{"compound": "La₃As₂Te", "space_group": "P3̄m1", "method": "r2SCAN", "unscreened plasma frequency [eV]": 3.0, "rms Fermi velocity [×10⁶ m/s]": 0.62, "electron–phonon coupling-weighted log-average phonon energy ħω_log [meV]": 15, "λ-weighted rms phonon frequency √⟨ω²⟩ [meV]": 16, "Eliashberg function moment 2∫ω α²F(ω) dω [meV²]": 40, "phonon energy at which the cumulative electron-phonon coupling λ(ω) reaches half its total [meV]": 15}
{"compound": "MgFeF6", "space_group": "P-1", "method": "r²SCAN+U", "mean phonon frequency ⟨ω⟩ for Mg atoms [1/cm]": 314, "mean phonon frequency ⟨ω⟩ for Fe atoms [1/cm]": 345, "mean phonon frequency ⟨ω⟩ for F atoms [1/cm]": 296}